Computed values

1. Sr4Ti4O11 (Pmm2), N atom occupying an O lattice site (site 1 of 5), on 1 of 22 sublattice sites: SevenNet-l3i5 (machine-learned potential) substitution energy 2.83 eV
2. CdZn2Te3 (Imm2), (010) surface, 19.7 Å film: PET-OMat-S (machine-learned potential) surface energy 0.23 J/m2